rev-vdW-DF2 run on decomposition of adsorbed RuH(PF3)2 to adsorbed RuH(PF3) and adsorbed PF3 on the Ru(0001) surface finished: stretched Ru-F bond length in the TS geometry (bond breaking) = 2.60 Å, absolute value of the transition-state imaginary frequency, frozen slab = 201 1/cm, Bader charge on the adsorbate in the transition state (net) = -0.32 e, ZPE correction to the forward barrier = -0.01 eV
rev-vdW-DF2 run on *RuF5 → *RuF4 + *F on RuAl(100) (Al-terminated) (remark: it probably has a faster way to split) finished: stretched Ru-F bond length in the TS geometry (bond breaking) = 2.79 Å, absolute value of the transition-state imaginary frequency, frozen slab = 184 1/cm, Bader charge on the adsorbate in the transition state (net) = -3.33 e, ZPE correction to the forward barrier = -0.04 eV